DFT results

Q: What does HSE06 on r²SCAN geometries give for an O atom (bonded to 2 Ga and 1 Zn; 3.45 Å from the defect) at an O vacancy (charge +2; the missing O was bonded to 1 Ga and 2 Zn; nearest metals Ga at 1.9 Å, Zn at 2.6 Å, Zn at 3.0 Å, Ga at 3.0 Å and Zn at 3.6 Å) in amorphous gallium zinc oxide with an atomic Ga:Zn ratio of 1:2 (remark: such values missed their lab check; a learned potential made the glass)?
A: The quadrupole coupling C_Q of ¹⁷O is 4.62 MHz.

Task: estimate the r²SCAN ΔSCF on HSE06 geometries result for a Si atom (bonded to 2 O at 1.64 to 1.66 Å, 1 C at 2.00 Å and 1 Si at 2.53 Å; 1.4 Å from the defect's centre; 1.3 Å into the amorphous SiO2 from the interface at the C face (000-1) of 4H-SiC) at an O vacancy (charge 0; 1.5 Å into the amorphous SiO2 from the interface at the C face (000-1) of 4H-SiC) in a stack of nitrided 4H-SiC/SiO2 stack with (0001) and (000-1) interfaces (remark: atoms' shifts narrowly missed their lab check; one small model of the interface; the frozen core made Si's shifts 12% too large in test molecules).
Answer: core-level Si 2p binding-energy shift (relative to the same atom without the defect) -0.73 eV

Task: estimate the DD-r²SCAN result for Ir on Si's site in diamond cubic Si [Fd-3m] (net spin 0 μB at charge +1 and 1 μB at charge 0) (remark: such values missed their lab check).
Answer: emission width at 0 K (electron capture at charge +1) 0.11 eV and emission width at 0 K (hole capture at charge 0) 0.11 eV

Task: estimate the HSE06 on r²SCAN geometries result for an O atom (bonded to 2 In and 2 Zn; 2.88 Å from the defect) at an O vacancy holding one H (charge +1; as H on metal; the missing O was bonded to 2 In and 2 Zn; nearest metals In at 1.9 Å, Zn at 2.0 Å, Zn at 2.2 Å, In at 3.0 Å and Ga at 3.0 Å) in amorphous In-Ga-Zn oxide (In:Ga:Zn = 1:1:4) (remark: such values missed their lab check; a learned potential made the glass).
Answer: quadrupole coupling C_Q of ¹⁷O 2.06 MHz

Task: estimate the HISS + one-dimensional multiphonon theory with HSE06 coupling result for Sn-site Pd in rutile SnO2 [No. 136] (N↑ − N↓ equivalent to 0 μB at q = 0 and 1 μB at q = -1) (remark: the carrier changes its orbital on the way; other routes probably dominate; such values missed their lab check badly, and real capture can be far faster).
Answer: direct multiphonon capture cross-section at 300 K (hole capture at charge -1) 1.2e-24 cm²

Q: What does DFT (r2SCAN) give for the N-La pair (N_{O}–La_{Zr}) in monoclinic ZrO2 [No. 14] (charge 0, at a 4-fold site of O, C1 symmetry, local vibrational mode: the only one, mainly a stretch of O-N) (remark: its lab check passed, but had no case like this; may lie within the host's longitudinal optical band)?
A: The harmonic wavenumber is 830 cm-1 and the harmonic wavenumber (¹⁵N in place of ¹⁴N at the defect's N) is 816 cm-1.

Q: What does HISS + one-dimensional multiphonon theory with HSE06 coupling give for the vacancy-Ge pair (V_{O}–Ge_{Al}) in alpha-Al2O3 [No. 167] (N↑ − N↓ equivalent to 1 μB at q = +2 and 0 μB at q = +1) (remark: one charge is never the lowest (negative U); depends on where the coupling is taken; such values missed their lab check badly, and real capture can be far faster)?
A: The direct multiphonon capture cross-section at 300 K (hole capture at charge +1) is 1.3e-19 cm².

Q: What does DFT (r2SCAN) give for a Zn atom (bonded to 5 O; 3.01 Å from the defect) at an O vacancy (charge +2; the missing O was bonded to 4 Zn; nearest metals Zn at 1.8 Å, Zn at 1.9 Å, Zn at 2.0 Å, Zn at 2.1 Å and Zn at 3.0 Å) in amorphous In-Zn oxide (In:Zn = 1:3) (remark: not checked against measurements; a learned potential made the glass; without the cell's charged background, about 0.2 eV higher per unit of positive charge; with the core hole its sign may differ)?
A: The initial-state Zn 1s binding-energy shift (relative to its element's mean in the defect-free film) is -0.14 eV and the initial-state Zn 1s binding-energy shift (relative to the same atom without the defect) is -0.07 eV.

Q: What does DFT (r2SCAN) give for an O atom (bonded to 2 Ga and 1 Zn; to 1 Ga and 2 Zn without the defect; 2.76 Å from the defect) at interstitial H (charge -1; as H on metal; nearest metals Ga at 1.6 Å, Zn at 1.9 Å, Zn at 3.1 Å, In at 3.2 Å and In at 3.3 Å) in amorphous In-Ga-Zn-O (In:Ga:Zn = 2:1:3) (remark: not checked against measurements; a learned potential made the glass; usually not the lowest form at this charge; includes a lasting rearrangement of the glass; without the cell's charged background, about 0.2 eV higher per unit of positive charge; with the core hole its sign may differ)?
A: The initial-state O 1s binding-energy shift (relative to its element's mean in the defect-free film) is -0.24 eV and the initial-state O 1s binding-energy shift (relative to the same atom without the defect) is 0.21 eV.

Q: What does r²SCAN ΔSCF give for S on O's site next to Ta on Hf's site in monoclinic HfO2 [P21/c] (charge +1, on the O site with 3 Hf at 2.04 to 2.14 Å, atom: Ta with 6 O at 1.95 to 2.25 Å and 1 S at 2.32 Å, part of the defect) (remark: such values missed their lab check, which had only other elements; the frozen core may make Ta's shifts 10 to 20% too large)?
A: The core-level Ta 4f binding-energy shift (relative to Ta on Hf's site at charge +1) is -0.42 eV, the initial-state part of the Ta 4f shift (relative to Ta on Hf's site at charge +1) is -0.25 eV and the final-state (screening) part of the Ta 4f shift (relative to Ta on Hf's site at charge +1) is -0.17 eV.

Task: estimate the HSE06 on r²SCAN geometries result for substitutional Nb on the Si site at a perfect screw dislocation in SiC [No. 216] (Burgers vector 1/2⟨110⟩, line along ⟨110⟩, core structure: glide set, reconstructed with a double period, one defect per 12.3 Å of line) (remark: not checked against measurements).
Answer: most stable charge state (at the core, Fermi level at mid-gap) 1 e, most stable charge state (in the bulk, Fermi level at mid-gap) 1 e and transition level above the bulk valence band (+1/0, at the core) 1.66 eV

Task: estimate the DFT (r2SCAN) result for an O atom (bonded to 1 In, 1 Ga and 1 Zn at 1.88 to 2.14 Å) in amorphous In-Ga-Zn-O (In:Ga:Zn = 1:2:1) (quenched sample no. 6, free of defects) (remark: such values missed their lab check; a learned potential made the glass).
Answer: quadrupole coupling C_Q of ¹⁷O 2.03 MHz and field-gradient asymmetry η 0.87

Q: What does r²SCAN+rVV10 give for the reaction O-H* + GaCl3 → O-GaCl2* + HCl (first ligand exchange) on hydroxylated bixbyite In2O3(111) (3.4 bridging OH nm⁻²) (1.78 nm² surface cell) (remark: not checked against measurements; other bonds change too)?
A: The reaction energy (from the separated reactants to the separated products) is -1.12 eV, the reaction energy (from the separated reactants to the adsorbed products, before desorption) is -1.30 eV and the desorption energy of the gaseous product is 0.18 eV.

Task: estimate the ωB97M-V/SMD//B3LYP-D4 with no outer waters result for C2H4NO2⁻ binding to [Ru(C2H4NO2)(H2O)4]⁺ in water to give [Ru(C2H4NO2)2(H2O)2] with release of 2 H2O (ligand, in any protonation state: glycinate) (remark: this method missed its lab check; the method's mean absolute error on like measurements is 9.3 log units).
Answer: log10 of the binding constant at 25 °C 15.8 and standard Gibbs energy of reaction at 25 °C -89.9 kJ/mol

Q: What does DFT (r2SCAN) give for an O atom (bonded to 2 In and 2 Zn; 2.93 Å from the defect) at an O vacancy (charge 0; the missing O was bonded to 1 In and 3 Zn; nearest metals Zn at 1.7 Å, In at 2.4 Å, Zn at 2.4 Å, Zn at 2.7 Å and Zn at 3.0 Å) in amorphous indium zinc oxide with an atomic In:Zn ratio of 1:2 (remark: such values missed their lab check; a learned potential made the glass)?
A: The quadrupole coupling C_Q of ¹⁷O is -1.71 MHz and the field-gradient asymmetry η is 0.47.

Q: What does r²SCAN molecular dynamics give for one impact of a neutral 50 eV Ar atom on bare Si0.5Ge0.5(100), with buckled dimers (p(2×2)) (incident along the normal, aimed at a point 0.1 Å from the middle of the widest gap between the top atoms, on a line that passes 0.51 Å from Ge 2.9 Å below the top and 1.52 Å from Ge 4.3 Å below the top, slab at 0 K, depths below the host's highest atom, negative above it) (remark: one trajectory, not a mean)?
A: The kinetic energy of the slab (at 394.8 fs) is 6.14 eV.

Q: What does HSE06-D3(BJ)//r²SCAN+rVV10 give for the etch step (*N)2(*NH)TiF + HF(g) + H2O(g) → (*N)2TiF2···*NH2 + H2O(g) (HF adding across the Ti-N back bond (to *NH), with H2O as the proton's relay; Ti in place of the reacting Si atom) on β-Si3N4(0001) with 6.0 × 10¹⁴ NH2/cm² and 6.0 × 10¹⁴ NH/cm² (1.50 nm² surface cell) (remark: not checked against measurements)?
A: The co-adsorption energy of both molecules before reaction (negative if bound) is -1.39 eV.

Task: estimate the LDA on r²SCAN+rVV10 geometries result for a free-standing TiO2(110) thin film (rutile, P42/mnm, 6 cation layers) (2×1 supercell, non-passivated, 2 N_O and 1 V_O in each 38 Å² cell, dopants placed in the second cation layer) (remark: the same calculation in r2SCAN+rVV10 missed its lab check).
Answer: segregation energy from the film's middle (negative if favorable) 0.043 eV per N

Task: estimate the r²SCAN ΔSCF on r²SCAN+rVV10 geometries result for a W atom (in Cl3W; bonded to 3 Cl, and to 4 Ir of the surface) of the adsorbed product of the step WCl4* → WCl3* + Cl* (earlier: WCl5 dissociates at its bond to Cl) on adsorbate-free Ir (111) facet (adsorption density 0.98 nm⁻²) (remark: not checked against measurements; the product may have lower forms; less sure for a transition metal in a compound).
Answer: core-level W 4f7/2 binding-energy shift (relative to W bonded to 6 F in gaseous WF6, after adding the adsorbate-free surface's work function) -7.94 eV, initial-state part of the W 4f7/2 shift (relative to W bonded to 6 F in gaseous WF6, after adding the adsorbate-free surface's work function) -3.56 eV and final-state (screening) part of the W 4f7/2 shift (relative to W bonded to 6 F in gaseous WF6, after adding the adsorbate-free surface's work function) -4.38 eV

Task: estimate the DFT (r2SCAN) result for Cu replacing Al at the Σ7 (321) symmetric tilt boundary about [-111] in CsCl-type NiAl (one solute per 0.92 nm² of boundary area) (remark: not checked against measurements).
Answer: Rice-Wang change in the work of separation per solute atom (negative if embrittling) (solute at its most stable site on either fracture surface) 0.40 eV, change in the work of separation per area (solute at its most stable site on either fracture surface) 0.07 J/m² and free-surface segregation energy from a substitutional site in bulk NiAl (negative if bound) (solute at its most stable site on either fracture surface) 0.03 eV

Q: What does DFT (r2SCAN) give for an In atom (bonded to 6 O; to 5 O without the defect; 3.68 Å from the defect) at an O vacancy (charge +2; the missing O was bonded to 3 Ga; nearest metals Ga at 1.6 Å, Ga at 2.1 Å, Ga at 2.7 Å, Ga at 2.7 Å and In at 3.2 Å) in InGaZnO4 (amorphous, quench rate = 3 K/ps) (remark: not checked against measurements; a learned potential made the glass; includes a lasting rearrangement of the glass; without the cell's charged background, about 0.2 eV higher per unit of positive charge; with the core hole its sign may differ)?
A: The initial-state In 1s binding-energy shift (relative to its element's mean in the defect-free film) is 0.04 eV and the initial-state In 1s binding-energy shift (relative to the same atom without the defect) is 0.03 eV.

Q: What does RPBE//r²SCAN+rVV10 give for the reaction Sn(OH)3* + F* → Sn vacancy + SnF(OH)3(g) at a top Sn atom (originally bonded to 6 F) on SnF4 (001) surface (1.65 nm² surface cell) (remark: not checked against measurements)?
A: The desorption energy of the etch product is 2.36 eV.

Q: What does PBE0-D3(BJ)//ωB97X-D3(BJ) give for the reactant complex of the gas-phase oxidative addition NbCp(CO)3 + CH3CH2I → Nb(C2H5)CpI(CO)3 (singlet spin state) (remark: not checked against measurements)?
A: The enthalpy at 298 K relative to the separated reactants is -110.5 kJ/mol.

Q: What does DFT (PBEsol) give for Sc/W co-substituted Hf0.5Zr0.5O2 (monoclinic, P21/c) with cation fractions of 6.25% and 3.12%, respectively (relaxed lattice parameters and positions (zero stress), one Zr15Hf14Sc2WO64 SQS, no configurational averaging) (remark: not checked against measurements)?
A: The energy relative to the polar Pca21 phase is -54.9 meV per formula unit.

Task: estimate the HSE06 on r²SCAN geometries result for an O atom (bonded to 2 Ga and 1 Zn; to 2 Ga and 2 Zn without the defect; 1.65 Å from the defect) at an O vacancy (charge +2; the missing O was bonded to 2 Ga and 1 Zn; nearest metals Ga at 1.9 Å, Zn at 2.6 Å, Ga at 2.6 Å, Ga at 3.3 Å and Zn at 3.4 Å) in amorphous In-Ga-Zn-O (In:Ga:Zn = 1:3:2) (remark: such values missed their lab check; a learned potential made the glass).
Answer: quadrupole coupling C_Q of ¹⁷O 5.70 MHz

Task: estimate the r²SCAN+rVV10//rev-vdW-DF2 result for the reaction Rh(acac)(cod)* → Rh(cyclo[CCH2CH2CHCHCH2CH2CH])(acac)* + H* on Rh(211) precovered with 4.5 Si per nm² (1.78 nm² cell, acac: acetylacetonate, cod: 1,5-cyclooctadiene) (remark: the same calculation in rev-vdW-DF2 missed its lab check on clean surfaces' barriers; the slab's lower magnetic state isn't used).
Answer: activation barrier from the adsorbed reactant 0.64 eV and energy of the transition state relative to the gas-phase reactant -3.38 eV

Q: What does ωB97M-V/SMD//B3LYP-D4 give for the second TS of aqueous Ti–O bond scission by the HF/H3O⁺ pair in Ti(OH)F2-OTi(OH)3 (a molecular model of TiO2) (3 further explicit waters, etchant at 1 mol/L, its parts already together, a path on which the metal first binds the new group; at this point: 2 H transfers)?
A: The Ti-O Wiberg bond order (bond to the leaving group) is 0.60, the intrinsic atomic orbital charge on the central Ti is 1.64 e and the intrinsic atomic orbital charge on the leaving O is -0.76 e.

Q: What does RPBE on rescaled r²SCAN geometries give for phosphorus trapped by the silicon vacancy in VSi2 [No. 180] (P coordination: 5 V + 9 Si, vacancy E_f included, P ref.: PH3 with H2 evolved, Si ref.: pure element) (remark: not checked against measurements)?
A: The solution energy (without zero-point energy) is 0.13 eV and the solution energy (with zero-point energy from r2SCAN) is -0.05 eV.

Task: estimate the PBEsol on rescaled r²SCAN geometries result for sulfur trapped by the aluminum vacancy in ScAl [No. 221] (remark: not checked against measurements).
Answer: log10 of the vacancies per host atom needed to trap half of the S (100 °C) -21.8, log10 of the vacancies per host atom needed to trap half of the S (400 °C) -12.5 and log10 of the vacancies per host atom needed to trap half of the S (800 °C) -8.2

Task: estimate the r²SCAN+rVV10 result for the reaction HI(g) → I(surface) + 1/2 H2(g) on bare buckled-dimer Ge(100), p(2×2) cell, following iodine adsorption to 1.6 × 10¹⁴ cm⁻² (1.28 nm² surface cell) (remark: this method missed its lab check on metals).
Answer: mean reaction energy (from zero up to this coverage) -1.64 eV

Task: estimate the hybrid DFT (HSE06) result for a single N-for-O substitution in an amorphous oxide with cation composition In:Ga:Zn = 2:3:1 (O site, d(Ga–O) = 1.81, 1.87 Å and d(In–O) = 2.25 Å in the defect-free cell) (remark: a learned potential made the glass; not checked against measurements, and a related check on crystals missed; one site in one model).
Answer: transition level above valence band (+1/-1) 1.58 eV

Task: estimate the TASK on r²SCAN+rVV10 geometries result for a metal–ferroelectric–metal stack (P4mm PbTiO3 (001) film, RuAl (001) electrodes with Ru termination, short-circuited) (16-cation-plane film, TiO2-terminated at the bottom and PbO-terminated at the top, RuAl (CsCl type) strained to the film in-plane lattice, sharp interfaces, single domain, polarization down, away from the top electrode) (remark: the same calculation in HSE06 missed its lab check; the electrode is strained by up to 8.0%; carriers spilled into the film in r2SCAN+rVV10, so barriers and fields reflect a pinned band edge, not the interface).
Answer: electron barrier (interface that the polarization points away from) 0.40 eV, electron barrier (interface that the polarization points toward) -0.23 eV, hole barrier (interface that the polarization points away from) 2.13 eV and hole barrier (interface that the polarization points toward) 2.75 eV